Simulation summary

## InGaZnO₄ (P2/m, monoclinic), substitutional tungsten impurity at the indium site adjacent to a substitutional nitrogen impurity at the oxygen site, Ga and Zn ordered in rows, charge +2, Cs symmetry, local vibrational mode: the only one, mainly a stretch of W-N
HSE06 at r2SCAN's lattice results
remark: its lab check passed, but had no case like this
mode frequency (harmonic): 959 cm⁻¹

## initially uncovered monoclinic-phase ZrO₂ (1̄11) facet following adsorption of 3.0 HBr per square nanometre, surface area of 1.33 nm² per cell
HSE06//r2SCAN+rVV10 results
remark: a rebuilt layer, which a real surface needn't reach
valence band maximum of the slab relative to vacuum: -7.59 eV
lowest unoccupied state of the slab, referenced to the vacuum level: -2.90 eV

## gas-phase DEA reaction SF₅Cl + e⁻ → SF₅⁻ + Cl
r2SCAN-D4//ωB97X-D3(BJ) results
remark: not checked against measurements
thermochemical threshold at 0 K: -1.54 eV

## the reaction CH3OH* → CH2OH* + H* on Mo(321)
r2SCAN+rVV10//rev-vdW-DF2 results
remark: the same calculation in rev-vdW-DF2 missed its lab check
activation energy (Ea) relative to the adsorbed reactant state: 0.69 eV
ETS relative to the gas-phase reactant: -0.50 eV

## clean W(110) surface, reaction [C4H10O3P]* + Mo(CO)6 → [C4H10O3P]Mo(CO)5* + CO at a full inhibitor layer of butylphosphonic acid (bound by BuPO3H2 → PC4H10O3* + ½ H2; 5.4 per nm²), less one molecule per cell,, A = 1.48 nm² per cell
rev-vdW-DF2//r2SCAN+rVV10 results
remark: not checked against measurements; the reference layer relaxed to a lower form; the separated products may be too high
net reaction energy with reactants and products at infinite separation: 1.81 eV

## Si(100)-(2×1), with one OH and one H on each dimer, and every OH on the same side of the row, Ru atom (in O3Ru; bonded to 3 O, and to Si of the surface) of reacted RuO4 (split into O2Ru (on Si) and 2 × O (on Si)), coverage 0.85 per nm²
PBEsol ΔSCF on r2SCAN+rVV10 geometries results
remark: not checked against measurements; other products may be lower; less sure, as electrons probably drifted into a level that the hole pulls down; less sure for a transition metal in a compound
XPS chemical shift of Ru 3d5/2 vs. Ru bonded to 4 O in RuO₄(g): -11.20 eV

## removal of H₂O from gaseous WCl₅(OH₂) to leave WCl₅
B2GP-PLYP-D3(BJ)//ωB97X-D3(BJ) results
remark: not checked against measurements
dissociation energy at 0 K: 0.62 eV

## complex of one oxygen vacancy and 2 hydrogen atoms near the a-HfO₂/a-In₂O₃ interface, 1.3 Å from interface 1 on the amorphous In₂O₃ side
HISS results
remark: one site in one model; shallow levels aren't counted; the passivant doesn't stay bonded at the defect; a nearby site is lower; a lower state of another sort isn't counted
lowest-formation-energy charge state across the whole amorphous In₂O₃ band gap: 4 e

## wurtzite GaN with Ti on 12.5% of the cation sites and compensating vacancies on 4.17% of the cation sites, stress-free, one quasi-random Ga40Ti6N48 cell
HSE06 results
remark: not checked against measurements
basal-plane static dielectric constant at fixed strain: 10.00
ε∥(0) for E ∥ c at fixed strain: 11.15

## aqueous ligand exchange [Zn(H₂O)₆]²⁺ + I⁻ → [ZnI(H₂O)₅]⁺ + H₂O
ωB97M-V/C-PCM//B3LYP-D4 with no outer waters results
remark: the same calculation in ωB97M-V/SMD missed its lab check
log K for binding at 25 °C: 3.1

## gaseous Te(NMe2)2, name: bis(dimethylamido)tellurium
ωB97X-D3(BJ) results
distance from central Te to ligand N: 1.994 Å
θ(N–Te–N): 105 °

## dried amorphous SiO2, with strained, exposed Si and 1.4 free OH per nm², O atom (bonded to C, and to Si of the surface) of intact adsorbed tBuCOOH, coverage 0.69 per nm²
PBEsol ΔSCF on r2SCAN+rVV10 geometries results
remark: its lab check passed, but had no case like this; one small patch, and a learned potential made the glass; the surface is metastable, as it has a lower form; at best metastable, as a reacted form is lower
binding energy Eb of the oxygen 1s level with respect to the vacuum level of the surface without adsorbates (calibrated to one measured line): 539.72 eV
oxygen 1s core-electron binding energy shift (ΔCEBE) from the same level in the substrate: 1.55 eV

## the gas-phase reaction Mo(CO)5(CNMe) → Mo(CO)5 + CNMe, CNMe: methyl isocyanide
r2SCAN-D4//PBE0-D3(BJ) results
remark: this method missed its lab check
bond dissociation energy at 298 K (as an enthalpy): 184.3 kJ mol⁻¹

## gas-phase dissociation SiMe3I → SiMe3 + I
ωB97M-V//ωB97X-D3(BJ) results
remark: not checked against measurements
dissociation energy at 0 K: 3.54 eV

## interstitial hydrogen near the interface between HfO₂ and Si(001), 3.7 Å into Si from interface 1, upper Si(001)/HfO₂ interface, 2 Si bonds at q = +1, 1 Si bonds at q = -1
HSE06 results
remark: one site in one model; a metastable level; its depth differs with its charge; this method missed its lab check
thermodynamic charge-state transition energy (0/-1) from the top of the silicon valence band: 0.79 eV
trap level depth Ec − Et for the 0/-1 transition, relative to Ec of silicon: 0.33 eV
Fermi level above the amorphous HfO₂ VBM at which charge states 0 and -1 have equal formation energy: 3.01 eV
E_CBM(a-HfO₂) − ε(0/-1): 2.55 eV

## unsupported 6-cation-layer (010) slab cleaved from ferroelectric o-Hf₀.₅Zr₀.₅O₂ (Pca21), polar c axis, alternating Hf and Zr planes, 1 O adsorbed as peroxide on each surface per 27 Å² cell
one-shot HSE06 on r2SCAN+rVV10 orbitals and geometries results
remark: this method missed its lab check; the k-mesh can miss a band edge
bulk-referenced IP of the surface with the higher vacuum energy: 8.52 eV
bulk-referenced IP of the surface with the lower vacuum energy: 8.42 eV

## polar orthorhombic (Pca21) HfO2 with Lu on 3.12% of the cation sites and Nb on 3.12% of the cation sites, stress-free, one quasi-random Hf30LuNbO64 cell, uniform polarization reversal through the tetragonal structure
HSE06 on r2SCAN+rVV10 geometries results
remark: not checked against measurements
polarisation switching barrier: 70.9 meV per formula unit

## gas-phase reaction SeH(OH) → Se + H2O
ωB97M-V//PBE0-D3(BJ) results
remark: not checked against measurements
heat of reaction at 298 K (ΔH, negative if exothermic): 74.9 kJ mol⁻¹
reaction Gibbs energy, ΔrG, at T = 298 K and p = 1 bar: 44 kJ mol⁻¹
reaction Gibbs energy, ΔrG, at T = 500 K and p = 1 bar: 23 kJ mol⁻¹
reaction Gibbs energy, ΔrG, at T = 700 K and p = 1 bar: 2 kJ mol⁻¹

## hydroxyl-covered monoclinic HfO₂(1̄11) with OH densities of 2.3 nm⁻² (terminal) and 2.3 nm⁻² (bridging), surface Hf atom (bonded to 7 O; 1.9 Å below the adsorbate-free surface's top heavy atom) beside reacted ClF3 (split into ClF2 (on Hf) and F (on Hf)), at a coverage of 0.76/nm²
r2SCAN+rVV10 results
remark: other products may be lower
shortest Hf–O bond: 2.01 Å
longest Hf–O bond length: 2.30 Å

## α-Al₂O₃, carbon at an interstitial site, charge +1, spin 1/2, about C1 symmetry, nucleus: O with 1 C at 1.45 Å and 3 Al at 1.94 to 2.08 Å, 1.45 Å from the atom with the most spin
HSE06 results
remark: this charge is never the stable one
isotropic ¹⁷O hyperfine constant A_iso: -8.87 MHz
anisotropic ¹⁷O hyperfine coupling constant b (A∥ = a + 2b): -8.95 MHz
¹⁷O nuclear quadrupole coupling e²Qq/h: -6.74 MHz
electric field gradient asymmetry parameter: 0.27
Voronoi spin population of the atom: 0.048 electrons
net s-electron spin within the atom's projector augmented-wave sphere: 0.001 electrons

## WSi₂, step running along the [11̄0] direction on the (110) facet, C11b structure, unreconstructed, one layer high, from the vicinal (3 3 -2) surface with terraces 11.7 Å wide, third lowest-energy edge termination in PBEsol at midway chemical potentials, whose least coordinated atom is W with 5 neighbours, with 1 fewer Si atom per period than the crystal and its terraces would have, for the Si atom with 7 neighbours within 3.13 Å
PBEsol results
atomic shift from the bulk-truncated position perpendicular to the vicinal plane (positive toward the vacuum): 0.01 Å
mean bond strain with respect to the bulk crystal: 0.0 %

## pre-reaction complex of the gas-phase ligand exchange CuCl + SiH(CH₃)₃ → CuH + SiCl(CH₃)₃, spin singlet
ωB97M-V//ωB97X-D3(BJ) results
remark: not checked against measurements
relative enthalpy ΔH at 298 K (isolated reactants taken as zero): -110.7 kJ mol⁻¹

## gaseous GeH2FCl, name: chlorofluorogermane
ωB97M-V//ωB97X-D3(BJ) results
Ge 4p character of the added electron's orbital in the geometry-optimised anion: 45 %
Ge 4s character of the added electron's orbital in the geometry-optimised anion: 19 %
Cl 3p character of the added electron's orbital in the geometry-optimised anion: 18 %
F 2p character of the added electron's orbital in the geometry-optimised anion: 9 %
H 1s character of the added electron's orbital in the geometry-optimised anion: 6 %
root-mean-square radius of the excess electron's orbital at the optimized anion geometry: 1.9 Å

## alpha-As₂Se₃, substitutional molybdenum impurity at the arsenic site, 3-fold Se-coordinated 4e site, d_avg = 2.43 Å, each μ fixed at its elemental-phase value
HSE06 results
remark: a lower state may be missing; a hybrid suits this metal reservoir poorly; not checked against measurements
E_form (EF at midgap): 0.64 eV
favoured charge state with the Fermi energy at the middle of the band gap: 0.00 e
E_form at the VBM (q = +2): 0.01 eV
E_form at the VBM (q = +1): 0.11 eV
E_form at the VBM (q = 0): 0.64 eV
E_form at the VBM (q = -1): 2.29 eV

## the gas-phase abstraction TiCpCl3 + CH3 → TiCpCl2 + CH3Cl
ωB97X-D3(BJ) results
activation entropy at 298 K and 1 bar relative to the separated reactants on the doublet surface: -138.9 J/(mol K)
vibrational zero-point component of Δ‡H on the doublet PES referenced to the separated reactants: 9.2 kJ mol⁻¹

## wurtzite-type Al₀.₇₅Sc₀.₂₅N with lanthanum substituted on 16.7% of the cation sites, (0001)-oriented film at +2% biaxial strain, single Al₂₈Sc₁₂La₈N₄₈ special quasirandom structure, monodomain
PBEsol results
remark: not checked against measurements
piezoelectric stress constant e33: 2.79 C m⁻²
piezoelectric stress constant e31: -0.63 C m⁻²
piezoelectric stress constant e15: -0.42 C m⁻²
e31,f piezoelectric coefficient of a substrate-clamped film: -2.54 C m⁻²

## CoSi₂ (Fm3̄m, cubic), niobium displaced off-center from the cobalt lattice site
r²SCAN results
ΔV_rel, 192-site supercell: 12.8 Å³
shortest defect–Si distance: 2.42 Å
distance of the Nb defect atom from the centre of its site: 0.87 Å
QTAIM charge of the Nb defect atom: 0.68 e

## Ir(111) under a methylated silica monolayer that faces it with 2 metal-bound oxygens and 2 hydroxyl groups per Si8O12 cell, a stand-in for low-k material
r2SCAN+rVV10 results
remark: an idealized interface
shortest Ir–H separation: 2.54 Å
shortest Ir–O separation: 2.08 Å
shortest Ir–Si separation: 3.38 Å
work function including the monolayer's own dipole: 3.95 eV
Bader charge of the monolayer per cell: -1.12 e

## gaseous Al(CH3CH(CH3)O)(CH3)Cl
ωB97X-D3(BJ) results
electric dipole moment: 1.15 D

## the gas-phase reaction Ta(NtBu)(NEtMe)3 + H2O → Ta(NtBu)(NEtMe)2(OH) + HNEtMe
transition-state theory on PBE0-D3(BJ) results
remark: not checked against measurements; the reactants first form a complex; the barrier from the reactants' complex may be much higher
log10 of the effective first-order rate constant in s⁻¹ for 100 Pa of coreactant at 200 °C: 2.5
log10 of the effective first-order rate constant in s⁻¹ for 100 Pa of coreactant at 300 °C: 2.4
log10 of the effective first-order rate constant in s⁻¹ for 100 Pa of coreactant at 400 °C: 2.3

## gaseous PtHMe3, name: hydridotrimethylplatinum
ωB97X-D3(BJ) results
charge on the Pt atom from Hirshfeld population analysis (HPA): 0.46 e
q_Hirshfeld(terminal H on central Pt): -0.17 e
Hirshfeld charge q of the least positively charged methyl ligand: -0.28 e
maximum Hirshfeld charge on a single methyl ligand: -0.01 e

## CH₂ + I channel of gas-phase CH₂I dissociation
ωB97M-V//ωB97X-D3(BJ) results
remark: not checked against measurements
dissociation energy at 0 K: 2.73 eV